Calculated properties

Crystal & Space group & Case & Method & Remark & Result \\
\hline
trigonal Al$_{3}$Ga$_{5}$S$_{4}$Se$_{4}$ & P3m1 & neutral aluminum on the gallium site (AlGa) (site 2 of 5), 48-atom cell, chemical potentials of the pure elements & MACE-MPA-0+D3(BJ) (machine-learned potential) & - & energy of formation -0.2 eV \\
hexagonal Laves phase Os$_{2}$Y & - & - & r²SCAN & - & DOS within ~0.4 eV of E$_{F}$ 0.871 states/eV per atom \\
Zr2TiRh3 & Immm & (001) surface, 21.9 Å film & LDA & - & computed band gap E$_{g}$ 0.0 eV \\
GaS & R-3m & Ge substituting for Ga, 1 in 14 & SevenNet-l3i5 (machine-learned potential) & doubtful: it includes the strain energy of another functional's geometry & substitution energy E$_{sub}$ 0.7 eV \\